monoclinic HfO2 (P21/c), interstitial Ti, net spin 0 μB at charge +4 and 1 μB at charge +3 by r²SCAN (remark: the host also self-traps holes; such energies were too low in their lab check) => vertical emission energy if radiative (hole capture at charge +3) 0.39 eV, vertical photoionization energy (hole release from charge +4) 2.77 eV